Simulation summary

## (100) tetragonal V7Co surface (I4/mmm), 4.1 Å film
MEAM (force field) results
surface formation energy: 2.40 J/m2

## Fe6SiGe2 (P-62m), (10-10) surface, 11.2 Å film
DFT-HSE06 results
remark: doubtful: it includes the strain energy of another functional's geometry
surface formation energy: 1.23 J/m2

## (110) cubic ScAu2Al surface (Fm-3m), 4.6 Å film
DFT-r2SCAN results
surface formation energy: 1.17 J/m2

## (11-20) trigonal InAuCuBi surface (P3m1), 8.7 Å film
r²SCAN+SOC results
remark: doubtful: it includes the strain energy of another functional's geometry
surface formation energy: 0.68 J/m2

## (110) orthorhombic Rb2Co2NiS4 surface (Fmmm), 4.9 Å film
r²SCAN+rVV10 results
surface formation energy: 0.82 J/m2

## Ru3Pt2Ni (Cm), (010) surface, 4.1 Å film
DFT-HSE06 results
remark: doubtful: it includes the strain energy of another functional's geometry
surface formation energy: 2.19 J/m2

## (110) tetragonal NaAgC2 surface (P4/mmm), 15.8 Å film
PET-OMAD-S (machine-learned potential) results
surface formation energy: 0.16 J/m2

## (111) cubic Cs2CeI6 surface (Fm-3m), 13.6 Å film
PBEsol+D3 results
remark: doubtful: it includes the strain energy of another functional's geometry
surface formation energy: 0.16 J/m2

## MnZnF4 (P21/c), (010) surface, 9.6 Å film
DFT-r2SCAN results
remark: not the ground state
surface formation energy: 0.64 J/m2

## Ta6W5Ru (Immm), (001) surface, 6.8 Å film
DFT-PBEsol results
surface formation energy: 3.43 J/m2

## (010) orthorhombic Bi2InSbTe6 surface (Imm2), 9.5 Å film
DFT-PBEsol results
remark: doubtful: the cells may differ in a second way, such as a distortion that only some of them made, so their differences needn't come from the stated change
surface formation energy: 0.24 J/m2

## (100) orthorhombic ZnVO3 surface (Pnma), 7.7 Å film
DFT-HSE06 results
remark: doubtful: it includes the strain energy of another functional's geometry
surface formation energy: 0.86 J/m2

## (110) tetragonal Ni4AgAl5 surface (P4/mmm), 4.1 Å film
DFT (LDA) results
remark: doubtful: it includes the strain energy of another functional's geometry
surface formation energy: 1.82 J/m2

## (110) tetragonal Ca5Zn4Ge surface (P4/mmm), 10.1 Å film
BEEF-vdW results
remark: doubtful: it includes the strain energy of another functional's geometry
surface formation energy: 0.67 J/m2

## (101) tetragonal RuRh4Al5 surface (P4/mmm), 11.7 Å film
r²SCAN+SOC results
remark: doubtful: it includes the strain energy of another functional's geometry
surface formation energy: 2.88 J/m2

## Sc6SiSe5 (C2/m), (010) surface, 5.7 Å film
DFT-PBEsol results
surface formation energy: 0.95 J/m2